DFT results

formula	case	functional	remark	energy of formation from the perovskites, 0.5 SrTiO₃ + 0.5 BaTiO₃ [meV per formula unit]
perovskite-type SrTiO₃/BaTiO₃ superlattice with (001) interfaces	repeating sequence of 2 then 2 cation planes, unstressed cell	HSE06 on r2SCAN+rVV10 geometries	not checked against measurements	19.8